TiGeSi(150) in Cmcm by r2SCAN → surface formation energy 1.32 J/m2
BiSc2Se(20-21) in P-6m2 by r2SCAN → surface formation energy 0.83 J/m2